First-principles data

Ni5O8 [C2/m], (100) surface, 4.5 Å film by DFT-HSE06 (remark: not the ground state) -> valence band maximum below the vacuum level 6.8 eV
magnesium platinum gallium oxide (Mg2PtGaO6) [R3, no. 146], neutral vacancy on the oxygen sublattice (V(O)) (site 1 of 2), relative to the pure elements, supercell of 40 atoms by DFT-r2SCAN -> formation energy E_f 2.3 eV
Sr2SiF8 [C2/m, no. 12], (001) surface plane, t_film = 13.1 Å by DFT-HSE06 -> calculated E_g (direct) 7.248 eV
intermetallic Ag13In3 [Amm2, no. 38], neutral vacancy on the silver sublattice (V(Ag)) (site 5 of 7), simulation box of 32 atoms by OFR2 -> average DOS within approximately ±0.4 eV of the Fermi level 0.275 states/eV per atom
Sc3BiSe4S2 [P21/m] by DFT-r2SCAN -> mean interatomic distance between sulfur and its 3 nearest neighbouring atoms 2.623 Å, mean interatomic distance between selenium and its 3 nearest neighbouring atoms 2.752 Å
dichromium boride [Fddd, no. 70], (010) surface plane, t_film = 3.6 Å by DFT (LDA) (remark: doubtful: it includes the strain energy of another functional's geometry) -> specific surface energy 3.9 J/m²
ScO2 [C2/m], As substituting for O (next to 4 Sc), 1 in 16 by DFT-PBEsol -> substitutional energy 5.6 eV
BaSr4Ca [P4/mmm], (101) surface, 13.3 Å film by DFT-HSE06 -> calculated band gap 0.0 eV